First-principles data

Q: What does r2SCAN give for In2GaAlN4 (I-4, No. 82)?
A: The computed lowest direct band-gap energy E_dir is 1.362 eV.

Task: estimate the HSE06@PBE result for YSiGeNbS8 (I-4m2) (-3% biaxial strain in the (001) plane, other dimensions held).
Answer: computed lowest direct band-gap energy E_dir 2.022 eV

Q: What does HSE06@PBE give for In2GeSiO7 (Cm, No. 8) ((001) biaxial strain, ε = +3.6%)?
A: The computed lowest direct band-gap energy E_dir is 3.602 eV.

Task: estimate the r2SCAN+rVV10 result for ScBN2 (R3, No. 146) (in the unit cell of AlBN2).
Answer: computed lowest direct band-gap energy E_dir 0.767 eV